- hexagonal Re(0001)/SiO2(101) (P41212) interface: r²SCAN+rVV10 with HSE06 band edges (remark: this method failed a lab check: a barrier's change between two metals on one substrate) n-type Schottky barrier height 2.90 eV, p-type Schottky barrier height 4.66 eV
- Hf2Si/Si(001) Schottky junction, with segregated Sb: r²SCAN with HSE06 band edges (remark: this method failed its lab check) n-type Schottky barrier height 0.26 eV, p-type Schottky barrier height 0.86 eV